(100) CaLa2Ni2 surface (space group Cmmm), 8.3 Å slab
functional: N12
workfunction: 2.00 eV

PdAu4Ag3, (100) film, about 10 Å thick ({110} on the underlying tetragonal axes)
functional: optB88-vdW
workfunction: 5.14 eV

(11-20) VTa2NbC4 surface (space group R3m), 6.2 Å slab
functional: PBEsol
workfunction: 4.24 eV

(100) LaPdNiGe2 surface (space group P4/nmm), 6.3 Å slab
functional: PBEsol
workfunction: 3.86 eV

Ta5S8 (space group C2/m), two-dimensional structure, 1L
functional: rev-vdW-DF2
workfunction: 5.94 eV

(001) ScRhAs surface (space group Pnma), 3.7 Å slab
functional: PBEsol
workfunction: 3.20 eV

(010) Ba3Ga2Ge2 surface (space group Immm), 12.4 Å slab
functional: r2SCAN+SOC
workfunction: 3.24 eV

(10-10) BaRh2Sb surface (space group R-3m), 7.8 Å slab
functional: HSE06
workfunction: 3.12 eV

(110) Ta3Mo2Fe surface (space group P4/mmm), 6.7 Å slab
functional: r²SCAN
remark: doubtful
workfunction: 4.72 eV

(100) CeRh2Ge2 surface (space group I4/mmm), 4.1 Å slab
functional: LDA+SOC
workfunction: 4.24 eV

(001) RuPd2NiGe2 surface (space group P4_2/nmc), 6.4 Å slab
functional: PBEsol
workfunction: 4.78 eV

(110) ScRhPtZn surface (space group F-43m), 4.4 Å slab
functional: PBEsol
workfunction: 4.07 eV

(10-10) TaNiSi surface (space group P-62m), 21.2 Å slab
functional: r²SCAN
workfunction: 3.92 eV

(001) Pt3Sn2 surface (space group Pnma), 8.8 Å slab
functional: HSE06
workfunction: 4.93 eV

(110) Ti4Ta4W3 surface (space group C2/m), 8.9 Å slab
functional: GAM
workfunction: 4.17 eV

Pd6Zn2B (space group Fm-3m), (111) surface, 4.6 Å film
functional: HSE06
remark: doubtful
workfunction: 4.96 eV

Sr4Ag (space group Fdd2), (010) surface, 7.5 Å film
functional: PBEsol
workfunction: 2.60 eV

(110) Ta3W4Mo surface (space group P4/mmm), 9.0 Å slab
functional: r2SCAN+SOC
workfunction: 4.78 eV

YScAu2Ge2 (space group P3m1), (11-20) surface, 4.4 Å film
functional: r²SCAN
workfunction: 4.20 eV

Ca2Ag6Zn (space group P-3m1), (10-10) surface, 10.1 Å film
functional: HSE06
workfunction: 3.21 eV

Hf2AlN (space group R-3m), (11-20) surface, 7.9 Å film
functional: SOGGA
workfunction: 3.40 eV

AuAg4 (space group I4/mmm), (110) surface, 8.1 Å film
functional: MS0
workfunction: 4.29 eV

(101) Mg2Pt4Pd2B surface (space group I4/mmm), 4.6 Å slab
functional: HSE06
workfunction: 5.30 eV

(101) Mn2Pd3 surface (space group I4/mmm), 9.0 Å slab
functional: TM
remark: not the ground state
workfunction: 4.15 eV